Computed values

Calculations on Ca$_{2}$Sr$_{6}$Ba$_{3}$ (space group C2/m) with r2SCAN meta-GGA yield a density of 2.71 g/cm³.
Calculations on Sn$_{3}$CuCa (space group Cmmm) with r2SCAN meta-GGA yield a density of 6.11 g/cm³.